Calculated properties

According to AM05, Y₄Pd₄AlBi (P4/m) (ε_[100] = -1.5%, uniaxial) has a calculated band gap of 0.0 eV.